Simulation summary

Q: What does B3LYP-D4/C-PCM give for the first intermediate in the aqueous cleavage of the Si-O bond of Si(NH2)2(OH)-OSiH3 (a cluster model of silicon oxynitride) by water (helped by NH3) (3 further explicit waters, etchant at 1 mol/L, associative path; at this point: adduct)?
A: The Si–O(leaving group) distance is 1.757 Å.